DFT results

Crystal & System & Theory & Remark & Result \\
\hline
intermediate in the aqueous cleavage of the Si-O bond of Si(OSiH3)2(NH2)-OSiH3 (a cluster model of silicon oxynitride) by OH⁻ & 3 further explicit waters, etchant at 1 mol/L, associative path; at this point: adduct & ωB97M-V/SMD//B3LYP-D4 & - & Si-O Wiberg bond order (bond to the leaving group) 0.50; intrinsic atomic orbital charge on the central Si 1.81 e; intrinsic atomic orbital charge on the leaving O -1.02 e \\
amorphous InGaZnO4 (cooled at 3 K/ps) & O atom (bonded to 2 In and 1 Ga; 2.44 Å from the defect) at an O vacancy (charge +2; the missing O was bonded to 1 In, 1 Ga and 2 Zn; nearest metals Ga at 1.9 Å, In at 2.1 Å, Zn at 2.5 Å, Zn at 2.5 Å and In at 3.7 Å) & r2SCAN & such values missed their lab check; a learned potential made the glass & quadrupole coupling C_Q of ¹⁷O 5.40 MHz; field-gradient asymmetry η 0.46 \\